First-principles data

Within HSE06, a Si-on-Zr substitution complexed with a Si-on-Zr substitution (Si$_{Zr}$–Si$_{Zr}$) in monoclinic ZrO$_{2}$ (lowest-energy structure taken separately for each charge) (remark: not checked against measurements) is found to have a change in formation energy at a hydrostatic volume change of -1.5% (charge 0) of -141 meV, a change in formation energy at a hydrostatic volume change of +1.5% (charge 0) of 134 meV, a change in formation energy at -2% biaxial strain in the (001) plane (charge 0) of -919 meV, a change in formation energy at +2% biaxial strain in the (001) plane (charge 0) of 525 meV, a change in formation energy at -1% strain under uniaxial stress along [100] (charge 0) of -133 meV and a change in formation energy at +1% strain under uniaxial stress along [100] (charge 0) of 136 meV.